Simulation summary

r²SCAN+U predicts that Mn$_2$O$_3$ (manganese(III) oxide) [R$\bar{3}$] has a net magnetization of 1.72 T. DFT-r2SCAN gives TiRhZn [P-3m1] an average Bader volume per Ti atom of 9.6 Å^3, an average Bader volume per Rh atom of 20.3 Å^3 and an average Bader volume per Zn atom of 13.4 Å^3. DFT-r2SCAN gives Zr$_3$Cu$_4$Sn$_2$ [P$\bar{6}$2m] an elastic tensor component C$_{11}$ of 190 GPa, an elastic tensor component C$_{12}$ of 88.3 GPa, an elastic tensor component C$_{13}$ of 95.2 GPa, an elastic tensor component C$_{33}$ of 197 GPa and an elastic tensor component C$_{44}$ of 87.6 GPa. DFT-r2SCAN gives ScIr$_2$Ga$_3$ [Cmcm] an average Bader volume per Sc atom of 11.7 Å^3, an average Bader volume per Ir atom of 21.8 Å^3 and an average Bader volume per Ga atom of 14.7 Å^3. r²SCAN+rVV10 predicts that La$_2$ScZrSb$_4$ [P2/m] has a calculated E$_{gap}$ of 0.0 eV. DFT-r2SCAN gives CaLaAu2Zn2 [P-3m1] a Ca 3d contribution to N(E$_F$) in states per eV per Ca atom of 0.48, a La 5d contribution to N(E$_F$) in states per eV per La atom of 1.13, a La 4f contribution to N(E$_F$) in states per eV per La atom of 0.14, an Au 5d contribution to N(E$_F$) in states per eV per Au atom of 0.050 and a Zn 3d contribution to N(E$_F$) in states per eV per Zn atom of 0.006. DFT-r2SCAN predicts that Sr$_3$Pb(CO$_3$)$_4$ [R32] has a cell volume per atom of 15 Å³ per atom. DFT-r2SCAN gives BaCaGa$_4$ [Immm] a mean Bader effective charge Q$_B$ of Ba of 1.22 e, a mean Bader effective charge Q$_B$ of Ca of 1.42 e and a mean Bader effective charge Q$_B$ of Ga of -0.66 e.